According to LDA, a neutral fluorine vacancy (site 2 of 3) in CrGe₂F₆ (space group P1̄, no. 2) (36-site supercell) (remark: doubtful) has a computed largest eigenvalue gap in the neighborhood of the Fermi level of 0.418 eV.

According to optB88-vdW, a BaPd₂Au(101̄0) slab (space group R3̄m, no. 166) (4.0 Å thick layer) has a computed energy band gap of 0.00 eV.

At the r2SCAN level, SrCuAlN (space group P4/nmm) shows a cell volume per atom of 17.2 Å3/atom.

At the HSEsol level, a SrPd₂Sb₂(100) slab (space group P4/nmm, no. 129) (6.9 Å thick layer) shows a workfunction of 4.12 eV.